compound & space group & functional & net magnetic moment μ [μ_B/atom] \\
\hline
BaSrPd & R3m & r2SCAN+rVV10 & 0.00 \\
rubidium dititanate (Rb$_2$Ti$_2$O$_5$) & Pbam & r2SCAN meta-GGA & 0.00 \\